Ga$_2$Rh$_4$NiCo in P4/mmm, no. 123 / DFT (r2SCAN) / normalized volume derivative of the magnetic moment, (V/M)(dM/dV): 0.31 / bulk modulus −V(∂P/∂V): 219 GPa
NiCrY$_2$Si$_2$C in Cm, no. 8 / DFT (r2SCAN) / normalized volume derivative of the magnetic moment, (V/M)(dM/dV): 2.34 / bulk modulus −V(∂P/∂V): 124 GPa